First-principles data

GGA-PBEsol gives an InB2P2As(11-20) slab (space group P3m1) (5.2 Å film) a work function φ of 4.54 eV. SOGGA gives the (101) surface of CuAl2Se4 (space group I-42m) (9.5 Å film) a work function φ of 5.68 eV. GGA-PBEsol gives the (100) surface of LaRuNiAs2 (space group P4/nmm) (6.4 Å film) a work function φ of 3.98 eV. GGA-PBEsol predicts that a (010) film of TiSi (about 8 Å thick, with Nb for the outermost Ti) has a work function φ of 3.89 eV. HSE predicts that a MoPd3(11-20) slab (space group R-3m) (6.9 Å film) has a work function φ of 4.42 eV. As measured, W (Im-3m) has a work function of 5 eV (single crystal, (110) face, thermionic emission). HSE predicts that a β-tungsten(110) slab (8.0 Å film) has a work function φ of 4.54 eV. GGA-PBEsol gives a PtNiCu3(010) slab (space group Imm2) (3.5 Å film) a work function φ of 4.85 eV. HSE gives a Hf2VC3(110) slab (space group I4/mmm) (9.0 Å film) a work function φ of 3.68 eV. r²SCAN predicts that the (110) surface of SrInP (space group P4/nmm) (9.1 Å film) has a work function φ of 3.86 eV. r²SCAN gives an ordered Sc0.25In0.25Ga0.5N(010) slab (space group C2/m) (4.7 Å film) a work function φ of 4.40 eV. r²SCAN gives a MgZr(001) slab (space group P4/nmm) (9.5 Å film) a work function φ of 3.38 eV. GGA-PBEsol gives a SrPdAl3(100) slab (space group I4mm) (8.7 Å film) a work function φ of 3.78 eV. r²SCAN predicts that a Ca2PdAu(010) slab (space group P21/m) (6.7 Å film) has a work function φ of 3.17 eV. HSE predicts that a TiNb2Ru3(11-20) slab (space group P-3m1) (8.8 Å film) has a work function φ of 4.57 eV. GGA-PBEsol predicts that a Cr6Rh5Pt(001) slab (space group Immm) (11.2 Å film) (remark: doubtful) has a work function φ of 4.77 eV. HSE gives a La3Pt4Ge2(010) slab (space group C2/m) (4.3 Å film) a work function φ of 3.19 eV. HSE12s gives a VMoAs4(010) slab (space group Cm) (4.9 Å film) a work function φ of 4.47 eV. GGA-PBEsol predicts that a Pd2AuCu2(001) slab (space group C2/m) (12.9 Å film) has a work function φ of 4.73 eV. BEEF-vdW gives a (110)-oriented film of Sc3GaO (about 13 Å thick (on the ordered crystal's own axes), with Bi for the outermost Sc) a work function φ of 4.24 eV. GGA-PBEsol predicts that a La3N2S(11-20) slab (space group P-3m1) (3.8 Å film) has a work function φ of 2.43 eV. BEEF-vdW gives the (100) surface of Au8Ga3Sn2 (space group C2/m) (20.0 Å film) a work function φ of 4.66 eV. LDA predicts that a Ru3Pt5(110) slab (space group P4/mmm) (5.8 Å film) has a work function φ of 5.53 eV. HISS predicts that a Nb4CrSi3(101) slab (space group I4/mcm) (10.9 Å film) has a work function φ of 4.07 eV. GGA-PBEsol predicts that an Y2Ge3(001) slab (space group Immm) (4.2 Å film) has a work function φ of 2.60 eV.